Simulation summary

We ran DD-PBE0 on HSE06 geometries on Sn on Ga's site next to interstitial H in wurtzite GaN (space group P63mc) (charge +1, spin 1/2, about Cs symmetry, nucleus: Ga with 4 N at 1.93 to 1.97 Å, 3.2 Å from the atom with the most spin) (remark: this charge is never the stable one; the isotropic part lacks core polarization) and found that its ⁶⁹Ga isotropic hyperfine coupling is -12.9 MHz and its dipolar hyperfine coupling T(⁶⁹Ga) (A∥ = A_iso + 2T) is -0.63 MHz.